## clean (-111) face of ZrO2 in the monoclinic phase, surface Zr atom (bonded to 6 O, and to Si of the adsorbate; 0.9 Å below the adsorbate-free surface's top heavy atom) beside reacted Si2H6 (split into SiH3 (on O) and SiH3 (on Zr)), surface coverage 0.75 nm⁻²
PBEsol ΔSCF on r2SCAN+rVV10 geometries results
remark: its lab check passed, but had no case like this; other products may be lower; less sure for a transition metal in a compound
Zr 3d5/2 binding energy shift relative to the substrate peak: -0.36 eV